| compound | space group | functional | remark | result |
|---|---|---|---|---|
| Mn2CoNi9 intermetallic | P4/mmm | PBEsol+DMFT | - | largest long-lived d-shell local moment in the paramagnetic state 3.492 Bohr magnetons; largest instantaneous d-electron local moment 3.662 Bohr magnetons |
| ThSi2-type YSi2 | - | hybrid DFT (HSE06) | - | incompressibility 90 GPa |
| Y6In3O2 (yttrium indium oxide) | I4/mmm | WC | doubtful: it includes the strain energy of another functional's geometry | formation energy from the elements -1.41 eV atom⁻¹ |
| WAs2 (tungsten arsenide) | I4/mcm | SevenNet-l3i5 (machine-learned potential) | - | mean atomic volume 17.0 A^3/atom |